half-Heusler HfIrSb by r2SCAN+rVV10 → conduction-band effective mass 0.29 m_e
Ba₂Ag₂Te₃ [R3̄m, #166] by r2SCAN+rVV10 → conduction-band effective mass 0.53 m_e
BaMn₂P₂ [I4/mmm, #139] by r²SCAN → conduction-band effective mass 0.34 m_e
In₂TeSe₂ [Cc, #9] by r2SCAN+rVV10 → conduction-band effective mass 0.15 m_e
aluminum monotelluride [P6₃/mmc, #194] by r²SCAN → conduction-band effective mass 0.45 m_e
Cd3(BO3)2 [R-3c] by r2SCAN+rVV10 → conduction-band effective mass 0.35 m_e
PdGeS3 [C2/m] by r2SCAN+rVV10 → conduction-band effective mass 0.54 m_e
KSnSb [P63mc] by r2SCAN+rVV10 → conduction-band effective mass 0.25 m_e
BiBr₂Cl [Pnma, #62] by r2SCAN+rVV10 → conduction-band effective mass 0.60 m_e
tin disulfide [Pc, #7] by r²SCAN → conduction-band effective mass 0.58 m_e
SbAsOS₂ [P2₁/c, #14] by r²SCAN → conduction-band effective mass 0.60 m_e
calcium hydride iodide [P4/nmm, #129] by r²SCAN → conduction-band effective mass 0.53 m_e